DFT results

the reaction CH3CHCH2* → CH3CHCH* + H* on Mo/Si-terminated tetragonal MoSi2(110) by rev-vdW-DF2 (remark: not checked against measurements) => reaction energy (each species adsorbed separately) 0.21 eV
CHC* dissociation to C2* and H* on the Co/Si-terminated CoSi(100) surface with 13.7 preadsorbed Si atoms per nm², cell cross-section 1.17 nm^2 by rev-vdW-DF2 (remark: not checked against measurements; the surface itself rearranges; the layer rearranges into a higher form than its reference, and a lower one may exist) => reaction energy (each species adsorbed separately) 0.55 eV
SiCl2* -> SiCl* + Cl* on RhSi(011) with the MnP structure, Si-terminated, in the b < a < c setting by r2SCAN+rVV10//rev-vdW-DF2 (remark: not checked against measurements) => reaction energy (each species adsorbed separately) -0.01 eV
(2×1)-reconstructed Si(100) carrying one Cl on every dimer atom, etch step (*Ge)2SiCl2 + Cl(g) → (*Ge)SiCl3 + *Ge• (Cl• breaking the Si-Ge back bond, from the Si side; once the site has reacted with 1 Cl2; Ge in place of two of the site's Si neighbours), 1.18 nm^2 surface supercell by HSE06-D3(BJ)//r2SCAN+rVV10 with a CCSD(T) cluster correction (remark: not checked against measurements; includes the strain of a crowded layer; the path was followed in a higher electronic state; without the halogen atom's spin-orbit coupling) => reaction energy (from the separated reactants to the product) -2.56 eV
clean (110) facet of Mo, reaction Ru(C6H6)(chd) → Ru(C6H6)* + chd* (Ru(C6H6)(chd) = (benzene)(1,3-cyclohexadiene)ruthenium), simulation cell cross-section 1.12 nm² by r2SCAN+rVV10 (remark: not checked against measurements) => reaction energy (from the separated reactants to the adsorbed products) -5.19 eV
surface reaction HI(ads) → H(ads) + I(ads) on Ni/Si-terminated NiSi(111) by rev-vdW-DF2 (remark: not checked against measurements) => reaction energy (each species adsorbed separately) -1.89 eV
bare W(110), reaction [C2H6N]* + HfCl4 → Cl* + [C2H6N]HfCl3 at a full inhibitor layer of tris(dimethylamino)(methyl)silane (bound by SiMe(NMe2)3 → SiC5H15N2* + C2H6N*; 1.3 per nm²), 1.48 nm² cell by r2SCAN+rVV10 (remark: not checked against measurements) => reaction energy (from the separated reactants to the adsorbed products) -1.04 eV, reaction energy (from the separated reactants to the separated products) -0.36 eV
amorphous Si3N4 with 4.3 × 10¹⁴ F/cm² and 4.3 × 10¹⁴ NH/cm², reaction F* + HfCp(NMe2)3 → NMe2* + Hf(C5H5)F(NMe2)2 (HfCp(NMe2)3 = (cyclopentadienyl)tris(dimethylamido)hafnium), simulation cell cross-section 1.16 nm² by ωB97M-V//r2SCAN+rVV10 (remark: not checked against measurements; its edge-sharing tetrahedra may be unusually reactive; one patch of a glass that a learned potential made; the product isn't quite the equation's; the slab has a lower form) => reaction energy (from the separated reactants to the separated products) -0.69 eV
amorphous Al2O3 with 7.2×10¹⁴ OH/cm², reaction Mo(C6H6)2 → Mo(C6H6)* + C6H6 at a full inhibitor layer of acetic acid (bound by AcOH + OH* → C2H3O2* + H2O; 5.4 per nm²), simulation cell cross-section 1.11 nm² by rev-vdW-DF2//r2SCAN+rVV10 (remark: not checked against measurements; a structure isn't fully relaxed; one patch of a glass that a learned potential made; the reference layer relaxed to a lower form; the separated products may be too high; the slab has a lower form) => reaction energy (from the separated reactants to the separated products) 3.18 eV
Re(0001) bearing 1.0 terrace Cl per nm², etch step *ReCl + *Cl → ReCl2(g) (the Re is an adatom, and takes Cl from the terrace), 1.05 nm^2 surface supercell by RPBE//r2SCAN+rVV10 (remark: not checked against measurements; the open-shell product is less sure) => reaction energy (to the separated products) 4.79 eV, desorption energy of the gaseous product 4.48 eV
SiHF3* dissociation to SiF3* + H* at the (211) surface of rhodium by r2SCAN+rVV10//rev-vdW-DF2 (remark: not checked against measurements; the slab's lower magnetic state isn't used) => reaction energy (each species adsorbed separately) -1.68 eV
H scission step AlH3(N(CH3)3)* → AlH2(N(CH3)3)* + H* on the Al/Ni termination of NiAl(110) by r2SCAN+rVV10//rev-vdW-DF2 (remark: this method puts whole depositions too far uphill) => reaction energy (each species adsorbed separately) -0.17 eV
amorphous HfO2 with 6.7×10¹⁴ OH/cm², reaction [C4H9S]* + Hf(OtBu)4 → OtBu* + [C4H9S]Hf(OtBu)3 (Hf(OtBu)4 = tetrakis(tert-butoxo)hafnium) at a full inhibitor layer of butanethiol (bound by BuSH + OH* → C4H9S* + H2O; 3.3 per nm²), less one molecule per cell,, simulation cell cross-section 1.19 nm² by optB88-vdW//r2SCAN+rVV10 (remark: not checked against measurements; in the adsorbed product the ligand only bridges to the surface; one patch of a glass that a learned potential made) => reaction energy (from the separated reactants to the adsorbed products) -0.44 eV
H-terminated Si(001)-(2×1) apart from the reaction site, with one C atom in the nearest equivalent top-layer site not bonded to the reaction site, reaction Ge2H6(g) → GeH3* + GeH3* (dissociative adsorption) at the two atoms of one dimer (bare Si and bare Si), periodic surface cell, 2.36 nm² by HSE06-D3(BJ)//r2SCAN+rVV10 (remark: not checked against measurements; other bonds change too; the product isn't quite the equation's) => reaction energy (from the separated reactants to the product) -1.58 eV
splitting of chemisorbed CH3N into adsorbed CH2N and a hydrogen adatom on Al-terminated Al3Ta(110) by RPBE//rev-vdW-DF2 (remark: not checked against measurements) => reaction energy (each species adsorbed separately) 1.14 eV
amorphous SiO2 with 4.1 OH per nm², reaction O-[C5H13O2Si]* + HfCp2Me2 → O-Hf(C5H5)2Me* + [C5H13O2Si]Me (HfCp2Me2 = bis(cyclopentadienyl)dimethylhafnium) at a full inhibitor layer of trimethoxy(propyl)silane (bound by Si(nPr)(OMe)3 + H* → SiC5H13O2* + CH4O; 2.8 per nm²), less one molecule per cell,, 1.45 nm² cell by HSE06-D3(BJ)//r2SCAN+rVV10 (remark: not checked against measurements; one patch of a glass that a learned potential made; the slab has a lower form) => reaction energy (from the separated reactants to the adsorbed products) -0.26 eV, reaction energy (from the separated reactants to the separated products) -0.40 eV
CH3NCH(ads) → CH3N(ads) + CH(ads) on Al-terminated theta-CuAl2(001) by RPBE//rev-vdW-DF2 (remark: not checked against measurements) => reaction energy (each species adsorbed separately) -1.19 eV
dissociation of adsorbed CH3NH2 into CH3NH* and H* on Si-terminated t-WSi2(112) (tetragonal) by rev-vdW-DF2 (remark: not checked against measurements) => reaction energy (each species adsorbed separately) -0.54 eV
reaction Me-amd* → CH3CNCH3* + CH3N* on Si-terminated IrSi(011) (axes b < a < c), Me-amd: N,N'-dimethylacetamidinate by r2SCAN+rVV10//rev-vdW-DF2 (remark: not checked against measurements) => reaction energy (each species adsorbed separately) 0.46 eV
dissociation step O2(a) → 2 O(a) over Ru(0001) with an acac surface density of 1.9 nm⁻², 1.59 nm² cell, acac: acetylacetonate by RPBE//rev-vdW-DF2 (remark: not checked against measurements; an adsorbed state may be short-lived) => reaction energy (each species adsorbed separately) -3.10 eV
clean (0001) facet of Co, reaction [C6H5N]H* + Hf(NMe2)4 → [C6H5N]Hf(NMe2)3* + HNMe2 (Hf(NMe2)4 = tetrakis(dimethylamido)hafnium) at a full inhibitor layer of aniline (bound by aniline → C6H6N* + ½ H2; 2.0 per nm²), simulation cell cross-section 1.47 nm² by optB88-vdW//r2SCAN+rVV10 (remark: not checked against measurements) => reaction energy (from the separated reactants to the adsorbed products) -1.04 eV
otherwise unpassivated Si(001)-(2×1), reaction SiH2* → SiH* + H* (decomposition of an adsorbed fragment; the group's H moves to a surface Si atom that is bonded to its site) bridging neighbouring atoms of two dimers in one row (Si and Ge), periodic surface cell, 2.36 nm² by HSE06-D3(BJ)//r2SCAN+rVV10 (remark: not checked against measurements) => reaction energy (to the product, at the best site found) -0.44 eV
decomposition of adsorbed CCHCC to adsorbed CCHC and adsorbed atomic carbon on the Ir(211) surface by rev-vdW-DF2 (remark: not checked against measurements) => reaction energy (each species adsorbed separately) -0.36 eV
bond-breaking step that turns adsorbed CH3NCH2 into adsorbed CH3NCH plus hydrogen adatom on Si/Ti-terminated Ti5Si3(0001) by r2SCAN+rVV10//rev-vdW-DF2 (remark: not checked against measurements; run without spin, with rev-vdW-DF2's change with spin added; the program warned about an electronic state) => reaction energy (each species adsorbed separately) -1.63 eV